Calculated properties

crystal & case & functional & remark & result \\
\hline
gas-phase reaction PEtCl2 → PCl2 + Et & - & CCSD(T)//PBE0-D3(BJ) & - & ΔH_diss(298 K) of the bond 286.1 kJ mol⁻¹ \\
gas-phase reaction Sc(acnac)3 → Sc(acnac)2 + acnac & acnac: 4-methylamino-3-penten-2-onato & PBE0-D3(BJ) & not checked against measurements; the functionals disagree widely & ΔH_diss(298 K) of the bond 413.9 kJ mol⁻¹; ΔS of reaction at T = 298 K and p = 1 bar 230 J/(mol K) \\
gas-phase reaction MoPhCl5 → MoCl5 + Ph & - & CCSD(T)//PBE0-D3(BJ) & not checked against measurements & ΔH_diss(298 K) of the bond 90.5 kJ mol⁻¹ \\
the gas-phase reaction Co(CO)2(NO)(N2) → Co(CO)(NO)(N2) + CO & - & PBE0-D3(BJ) & this method missed its lab check; the functionals disagree widely & ΔH_diss(298 K) of the bond 134.6 kJ mol⁻¹; ΔS of reaction at T = 298 K and p = 1 bar 161 J/(mol K) \\
the gas-phase reaction Ni(CO)3(OH2) → Ni(CO)2(OH2) + CO & - & CCSD(T)//PBE0-D3(BJ) & - & ΔH_diss(298 K) of the bond 112.2 kJ mol⁻¹ \\
gas-phase reaction SnH3(OtBu) → SnH3 + OtBu & - & PBE0-D3(BJ) & not checked against measurements & ΔH_diss(298 K) of the bond 308.8 kJ mol⁻¹; ΔS of reaction at T = 298 K and p = 1 bar 162 J/(mol K) \\
gas-phase reaction Li(dmamp) → Li + dmamp & dmamp: 1-dimethylamino-2-methyl-2-propoxo & PBE0-D3(BJ) & not checked against measurements & ΔH_diss(298 K) of the bond 380.7 kJ mol⁻¹; ΔS of reaction at T = 298 K and p = 1 bar 138 J/(mol K) \\
gas-phase reaction SnCl3(OPh) → SnCl3 + OPh & - & r²SCAN-D4//PBE0-D3(BJ) & not checked against measurements & ΔH_diss(298 K) of the bond 206.6 kJ mol⁻¹ \\
gas-phase reaction HfI(NMe2)3 → Hf(NMe2)3 + I & - & CCSD(T)//PBE0-D3(BJ) & not checked against measurements & ΔH_diss(298 K) of the bond 410.4 kJ mol⁻¹ \\
gas-phase reaction La(guan)3 → La(guan)2 + guan & guan: N,N'-diisopropyl-2-dimethylamidoguanidinato & ωB97M-V//PBE0-D3(BJ) & not checked against measurements; the functionals disagree widely & ΔH_diss(298 K) of the bond 493.5 kJ mol⁻¹; ΔG (298 K, 1 bar) 422 kJ mol⁻¹; ΔG (500 K, 1 bar) 370 kJ mol⁻¹; ΔG (700 K, 1 bar) 318 kJ mol⁻¹ \\
gas-phase reaction SnFCl3 → SnFCl2 + Cl & - & r²SCAN-D4//PBE0-D3(BJ) & - & ΔH_diss(298 K) of the bond 341.9 kJ mol⁻¹ \\
gas-phase reaction BeF2 → BeF + F & - & ωB97M(2)//PBE0-D3(BJ) & not checked against measurements & ΔH_diss(298 K) of the bond 679.2 kJ mol⁻¹ \\
gas-phase reaction Zr(nPr)(NMe2)3 → Zr(NMe2)3 + nPr & - & ωB97M(2)//PBE0-D3(BJ) & not checked against measurements & ΔH_diss(298 K) of the bond 292.8 kJ mol⁻¹ \\
the gas-phase reaction ScCp2(SiMe3) → ScCp2 + SiMe3 & - & r²SCAN-D4//PBE0-D3(BJ) & not checked against measurements & ΔH_diss(298 K) of the bond 203.1 kJ mol⁻¹ \\
gas-phase reaction LaCl2(NHtBu) → LaCl2 + NHtBu & - & CCSD(T)//PBE0-D3(BJ) & not checked against measurements & ΔH_diss(298 K) of the bond 395.0 kJ mol⁻¹ \\
gas-phase reaction Mo(CO)5(CNMe) → Mo(CO)4(CNMe) + CO & CNMe: methyl isocyanide & ωB97M-V//PBE0-D3(BJ) & this method missed its lab check & ΔH_diss(298 K) of the bond 154.0 kJ mol⁻¹; ΔG (298 K, 1 bar) 101 kJ mol⁻¹; ΔG (500 K, 1 bar) 64 kJ mol⁻¹; ΔG (700 K, 1 bar) 27 kJ mol⁻¹ \\
gas-phase reaction ZrCl3(OSiH3) → ZrCl2(OSiH3) + Cl & - & r²SCAN-D4//PBE0-D3(BJ) & not checked against measurements & ΔH_diss(298 K) of the bond 488.5 kJ mol⁻¹ \\
gas-phase reaction PdBr2 → PdBr + Br & - & ωB97M-V//PBE0-D3(BJ) & not checked against measurements; unsure, as CCSD(T) disagrees; a ground state's spin is unsure & ΔH_diss(298 K) of the bond 155.0 kJ mol⁻¹; ΔG (298 K, 1 bar) 120 kJ mol⁻¹; ΔG (500 K, 1 bar) 96 kJ mol⁻¹; ΔG (700 K, 1 bar) 72 kJ mol⁻¹ \\
the gas-phase reaction La(hmds)3 → La(hmds)2 + hmds & hmds: bis(trimethylsilyl)amido & ωB97M-V//PBE0-D3(BJ) & not checked against measurements & ΔH_diss(298 K) of the bond 503.8 kJ mol⁻¹; ΔG (298 K, 1 bar) 431 kJ mol⁻¹; ΔG (500 K, 1 bar) 378 kJ mol⁻¹; ΔG (700 K, 1 bar) 326 kJ mol⁻¹ \\
gas-phase reaction TiF4(NCMe) → TiF4 + MeCN & NCMe: acetonitrile & PBE0-D3(BJ) & not checked against measurements & ΔH_diss(298 K) of the bond 46.0 kJ mol⁻¹; ΔS of reaction at T = 298 K and p = 1 bar 127 J/(mol K) \\
the gas-phase reaction AlH2(NEtMe) → AlH(NEtMe) + H & - & ωB97M-V//PBE0-D3(BJ) & not checked against measurements & ΔH_diss(298 K) of the bond 367.3 kJ mol⁻¹; ΔG (298 K, 1 bar) 335 kJ mol⁻¹; ΔG (500 K, 1 bar) 312 kJ mol⁻¹; ΔG (700 K, 1 bar) 289 kJ mol⁻¹ \\
gas-phase reaction VI3 → VI2 + I & - & PBE0-D3(BJ) & - & ΔH_diss(298 K) of the bond 200.4 kJ mol⁻¹; ΔS of reaction at T = 298 K and p = 1 bar 117 J/(mol K) \\
the gas-phase reaction AlMe2(OMe) → AlMe(OMe) + Me & - & ωB97M(2)//PBE0-D3(BJ) & not checked against measurements & ΔH_diss(298 K) of the bond 350.8 kJ mol⁻¹ \\
the gas-phase reaction WF2(OH)4 → WF(OH)4 + F & - & PBE0-D3(BJ) & - & ΔH_diss(298 K) of the bond 441.0 kJ mol⁻¹; ΔS of reaction at T = 298 K and p = 1 bar 130 J/(mol K) \\
gas-phase reaction CF2Cl2 → CFCl2 + F & - & ωB97M-V//PBE0-D3(BJ) & - & ΔH_diss(298 K) of the bond 481.3 kJ mol⁻¹; ΔG (298 K, 1 bar) 435 kJ mol⁻¹; ΔG (500 K, 1 bar) 403 kJ mol⁻¹; ΔG (700 K, 1 bar) 371 kJ mol⁻¹ \\
gas-phase reaction FeCpMe(CO)2 → FeCp(CO)2 + Me & - & r²SCAN-D4//PBE0-D3(BJ) & - & ΔH_diss(298 K) of the bond 175.2 kJ mol⁻¹ \\
gas-phase reaction SiH2(PH3) → SiH2 + PH3 & - & CCSD(T)//PBE0-D3(BJ) & not checked against measurements & ΔH_diss(298 K) of the bond 93.9 kJ mol⁻¹ \\
the gas-phase reaction TaCl2(OiPr)3 → TaCl2(OiPr)2 + OiPr & - & PBE0-D3(BJ) & not checked against measurements & ΔH_diss(298 K) of the bond 414.2 kJ mol⁻¹; ΔS of reaction at T = 298 K and p = 1 bar 204 J/(mol K) \\
gas-phase reaction AlF3(PMe3) → AlF3 + PMe3 & - & PBE0-D3(BJ) & this method missed its lab check & ΔH_diss(298 K) of the bond 156.4 kJ mol⁻¹; ΔS of reaction at T = 298 K and p = 1 bar 147 J/(mol K) \\
gas-phase reaction Cu(hfac)2(NMe3) → Cu(hfac)2 + NMe3 & hfac: hexafluoroacetylacetonato & r²SCAN-D4//PBE0-D3(BJ) & this method missed its lab check & ΔH_diss(298 K) of the bond 74.7 kJ mol⁻¹ \\
gas-phase reaction Zr(OH) → Zr + OH & - & CCSD(T)//PBE0-D3(BJ) & not checked against measurements; spin-orbit coupling is treated only roughly; a ground state's spin is unsure & ΔH_diss(298 K) of the bond 508.5 kJ mol⁻¹ \\
gas-phase reaction Te(nPr)2 → Te(nPr) + nPr & - & PBE0-D3(BJ) & - & ΔH_diss(298 K) of the bond 211.8 kJ mol⁻¹; ΔS of reaction at T = 298 K and p = 1 bar 197 J/(mol K) \\